Task: estimate the transition-state theory on HSE06-D3(BJ)//r2SCAN+rVV10 result for (1,3-cyclohexadiene)(p-cymene)ruthenium adsorbed on β-Si3N4(0001) with 6.0 OH/nm² and 6.0 NH/nm² (simulation cell cross-section 1.50 nm²) (remark: not checked against measurements; the slab has a lower form).
Answer: Arrhenius Ea for molecular desorption at 250 °C 0.79 eV, 150 °C rate constant for desorption as the intact molecule, as log10(k/s⁻¹) 9.1, 250 °C rate constant for desorption as the intact molecule, as log10(k/s⁻¹) 10.9, 350 °C rate constant for desorption as the intact molecule, as log10(k/s⁻¹) 12.1 and 450 °C rate constant for desorption as the intact molecule, as log10(k/s⁻¹) 13.0

Q: What does HSE06 ΔSCF on r2SCAN+rVV10 geometries give for an O atom (in C8H20HfO4; bonded to C and Hf; one of 3 alike) of reacted Hf(OEt)4 (split into C6H15HfO3 (on O) and C2H5O (on Si)) on amorphous SiO2 with 4.1 OH groups/nm² (adsorbed at a surface density of 0.34 × 10¹⁴ per cm²) (remark: not checked against measurements; one small patch, and a learned potential made the glass; the surface is metastable, as it has a lower form; other products may be lower)?
A: The core-level O 1s binding-energy shift (relative to O bonded to C and Hf in gaseous Hf(OEt)4) is -0.29 eV.

Q: What does PBEsol on r2SCAN geometries give for Re on Ru's site at the coherent twin boundary on (10-11) in Ru in P63/mmc (remark: not checked against measurements; the reference site may not be converged)?
A: The segregation energy at the smaller site in the fault plane (negative = bound) is 0.073 eV and the segregation energy at the lowest-energy site near the fault (negative = bound) is -0.067 eV.

Q: What does HSE06 on r2SCAN geometries give for an O atom (neighbours Ga at 1.84 Å (which has 4 O), Zn at 1.91 Å (4 O), In at 2.16 Å (5 O); 3.35 Å from the defect) at interstitial H (charge -1; as H on metal; nearest metals In at 1.8 Å, Zn at 2.3 Å, In at 2.8 Å, Zn at 3.0 Å and Zn at 3.1 Å) in a-InGaZnO (In:Ga:Zn = 4:2:3) (remark: such values missed their lab check; a learned potential made the glass; usually not the lowest form at this charge)?
A: The ¹⁷O quadrupole coupling constant (C_Q) is -3.40 MHz and the electric field gradient asymmetry parameter is 0.55.

Q: What does scalar-relativistic ωB97M-V give for the isolated neutral He–B diatomic system (most stable electronic state found, E = 0 for the dissociated atoms) (remark: not checked against measurements)?
A: The interaction energy at a separation of 0.25 Å is 216.7 eV, the interaction energy at a separation of 0.3 Å is 152.8 eV, the interaction energy at a separation of 0.35 Å is 109.7 eV, the interaction energy at a separation of 0.4 Å is 79.68 eV, the interaction energy at a separation of 0.45 Å is 58.43 eV and the interaction energy at a separation of 0.5 Å is 43.19 eV.

Task: estimate the r2SCAN+rVV10 result for HF/SrO-terminated tetragonal SrTiO3(001) (clean) (coverage 0.83 per nm², reacted: split into F (on Sr) and H (on O), 1 F-H bond opened) (remark: the real surface's reconstruction is left out).
Answer: d_min(F_ads-Sr_surf) 2.47 Å, d_min(H_ads-O_surf) 0.98 Å and shortest O-H···F hydrogen bond length, from surface H to acceptor F 1.59 Å

Task: estimate the rev-vdW-DF2 result for CH3NC(CH3)NCH2 on the Al-terminated (100) surface of RuAl.
Answer: d_min(C–Al), adsorbate C to surface Al 2.07 Å, d_min(N–Al), adsorbate N to surface Al 1.95 Å, largest C-N bond length inside the adsorbate 1.49 Å and C–C bond distance in the adsorbate 1.51 Å

Q: What does DFT-r2SCAN give for an O atom (bonded to 2 Ga and 1 Zn; to 1 In, 2 Ga and 1 Zn without the defect; 2.02 Å from the defect) at interstitial H (charge -1; as a hydroxyl; nearest metals Ga at 2.4 Å, Zn at 2.5 Å, Zn at 2.5 Å, In at 2.6 Å and Ga at 2.8 Å) in a-InGaZnO (In:Ga:Zn = 1:2:1) (remark: such values missed their lab check; a learned potential made the glass; metals trap two of the electrons, and in HSE06 such forms are almost never as stable as charge +1)?
A: The ¹⁷O quadrupole coupling constant (C_Q) is 3.50 MHz and the electric field gradient asymmetry parameter is 0.77.